crystal & symmetry & case & method & remark & result \\
\hline
TiTa4NbC6 & Pmm2, No. 25 & Mn(Nb) center, sublattice concentration 1/4 & r²SCAN & - & energy of substitution 2.11 eV \\
Nb2W2Mo3C7 & P3m1 & - & PBEsol & - & bulk elastic modulus 354 GPa \\
Ge & P43212, No. 96 & Cr(Ge) center (site 1 of 2), sublattice concentration 1/48 & HSE06 & - & energy of substitution 1.91 eV \\
Ca2IrRhO6 & C2/m, No. 12 & - & PBEsol & - & volume 11.1 Å³ per atom \\
(001) Ca4IrPt surface & C2/c, No. 15 & film thickness 5.2 Å & MS-PBEl & doubtful: it includes the strain energy of another functional's geometry & specific surface energy 0.46 J/m² \\
(101) Zr4GeSi surface & P4/mcc, No. 124 & film thickness 4.1 Å & PBEsol & - & density of electronic states g(E) within roughly 0.2 eV on either side of the Fermi level 1.050 states/eV per atom \\
GeCu2O4 & C2/c & Cr substituting for Ge, 1 in 4 & HSE06 & - & theoretical E_LUMO − E_HOMO 2.680 eV; net spin magnetization integrated over the cell 2 μ_B; highest spin moment of any atom 1.648 μ_B \\
MgZn2-type KAg2 & - & Rb substituting for K, 1 in 12 & r2SCAN+D3(BJ)-ATM+SOC & doubtful: it includes the strain energy of another functional's geometry & energy of substitution 0.23 eV \\
RbAgI2 & I-4m2, No. 119 & neutral Ag(i) center, periodic cell with 36 atoms & PBEsol & doubtful: the moment doesn't fit the electron count, so bands are partly filled on this k-mesh & net spin magnetization integrated over the cell 0.750 μ_B; highest spin moment of any atom 0.134 μ_B \\
HfFeNiSi2 & I-4m2 & (100) surface, 7.4 Å film & HISS & - & theoretical energy band gap 0.00 eV \\
MnCoPd3Ni3 & P4mm, No. 99 & Li(Ni) center (next to 2 Co, 2 Mn, 6 Ni and 2 Pd), sublattice concentration 1/12 & PBEsol & - & density of electronic states g(E) within roughly 0.4 eV on either side of the Fermi level 1.139 states/eV per atom; spin polarization near the Fermi level -45.62 %; net spin magnetization integrated over the cell 32.48 μ_B; highest spin moment of any atom 3.538 μ_B \\
ZnBi2F12 & - & O substituting for F (site 2 of 6) in a sheet, 2.78% O & HISS & - & electron affinity χ 7.18 eV \\